BiSbSTeSe (space group Cm) by DFT-LDA -> hole effective mass m$_h$* harmonically averaged over directions 0.285 m_0
BaSrF$_2$ (space group R$\bar{3}$m), (11$\bar{2}$0) facet, film 8.8 angstroms in thickness by HISS+SOC -> WF 2.2 eV
NbAu$_2$ (space group P6/mmm), Zr$_\text{Au}$, 8.33% Zr doping by r2SCAN meta-GGA -> average DOS within approximately ±0.4 eV of the Fermi level 0.598 states/eV per atom
LaY$_2$Pd$_9$ (space group P4/mmm), Lu$_\text{Y}$, substitution level 1/4 by OFR2 (remark: doubtful: it includes the strain energy of another functional's geometry) -> substitution energy -0.1 eV
Ti$_6$WIr$_5$ (space group Cmmm), V$_\text{Ir}^{0}$ (site 2 of 3), 36-atom cell, chemical potentials of the pure elements by GGA-PBEsol -> E$_{form}$ 2.4 eV
Hf2BTe (space group R-3m), neutral Te vacancy, 28-atom cell, from the pure elements by r2SCAN meta-GGA -> E$_{form}$ 2.5 eV
tetragonal PbTiO$_3$, Pt$_\text{Ti}$, substitution level 1/6 by r2SCAN+SOC -> substitution energy 8.8 eV
MgCoB (space group P4/nmm) by HSE06 hybrid DFT -> average DOS within approximately ±0.4 eV of the Fermi level 0.165 states/eV per atom
MnFeCoPd (space group P4mm) by GGA-PBEsol -> unit-cell edge length a 2.723 Å, unit-cell edge length c 6.505 Å, crystallographic density D$_x$ 9.507 g/cm³, average distance from each atom to its closest neighbor 2.453 Å, closest atom–atom distance 2.352 Å
TaMoS$_4$ (space group Pmma), ultrathin sheet, 3-layer stack by r2SCAN meta-GGA -> WF 6.1 eV
Sc$_3$AlN$_4$ (space group P2/m), Ge$_\text{Al}$, substitution level 1/4 by HSE06 hybrid DFT -> calculated widest DOS gap near the Fermi level E$_F$ 1.301 eV, calculated HOMO-LUMO gap 0.000 eV
LaPt (space group Fm$\bar{3}$m), (110) facet, film 12.6 angstroms in thickness by HSE06 hybrid DFT -> calculated VBM–CBM gap 0.0 eV [measured: bulk LaPt (Cmcm): band gap = 0 eV (a metal, no gap)]
Fr$_2$AsCl$_5$ (space group I4mm), Te$_\text{Cl}$ (site 2 of 2), substitution level 1/20 by r2SCAN+rVV10 -> net magnetic moment of the simulation cell (spin only) 1 μB, largest local spin magnetic moment μ$_{spin}$ 0.489 μB
Rb$_2$BaCd$_2$S$_4$ (space group C2/m) by HSE06 hybrid DFT -> average S nearest-neighbor distance 2.552 Å
Pb$_7$S$_2$Se$_3$Te$_2$ (space group P$\bar{1}$), Bi$_\text{Se}$ (site 1 of 2), substitution level 1/6 by r2SCAN meta-GGA -> substitution energy 2.2 eV
tetragonal zircon BiVO4 (space group I41/amd), (100) surface, 7.3 Å film by rev-vdW-DF2 -> calculated minimum direct band gap 3.201 eV
HfTi$_2$Ni$_2$Si$_3$ (space group Pm) by BEEF-vdW -> average DOS within approximately ±0.4 eV of the Fermi level 0.832 states/eV per atom
Ni$_2$AuSn$_4$ (space group R$\bar{3}$m), In$_\text{Au}$, substitution level 1/4 by PET-MAD-S 1.6 (machine-learned potential) -> substitution energy 0.4 eV
SrTcO$_3$ (space group Imma), V$_\text{Sr}^{0}$, simulation box of 30 atoms by PBEsol+DMFT -> largest persistent d-electron local moment in the paramagnet 1.685 μB, largest unscreened (instantaneous) d-shell local moment 2.276 μB
γ′-TaCo$_3$, Na$_\text{Ta}$, substitution level 1/8 by rev-vdW-DF2 -> average DOS within approximately ±0.4 eV of the Fermi level 1.296 states/eV per atom
Pd4NiAl5 (space group P4/mmm), (110) surface, 4.2 Å film by GGA-PBEsol -> average DOS within approximately ±0.2 eV of the Fermi level 0.538 states/eV per atom
CaB2H8 (space group P42/m), neutral H vacancy (site 3 of 3), 44-atom cell by HSE06 hybrid DFT -> calculated widest DOS gap near the Fermi level E$_F$ 3.079 eV, calculated HOMO-LUMO gap 2.209 eV, net magnetic moment of the simulation cell (spin only) 1 μB, largest local spin magnetic moment μ$_{spin}$ 0.116 μB
K2NaMnCl6 (space group I4/m), Cs substituting for K, 1 in 6 by r2SCAN+rVV10 -> net magnetic moment of the simulation cell (spin only) 12 μB, largest local spin magnetic moment μ$_{spin}$ 3.739 μB
TlCdZrF$_7$ (space group Cmcm), Zn$_\text{Cd}$, substitution level 1/4 by HSE06 hybrid DFT -> calculated widest DOS gap near the Fermi level E$_F$ 6.385 eV, calculated HOMO-LUMO gap 6.385 eV